DFT results

## Sr<sub>2</sub>ZnN<sub>2</sub> [I4/mmm]
PET-MAD-S 1.6 (machine-learned potential) results
mean lattice thermal conductivity at 300 K: 5.623 W/(m K)
lattice thermal conductivity across the c axis at 300 K: 5.385 W/(m K)
lattice thermal conductivity along the c axis at 300 K: 6.101 W/(m K)
mean lattice thermal conductivity at 300 K with a single isotope of each element: 5.752 W/(m K)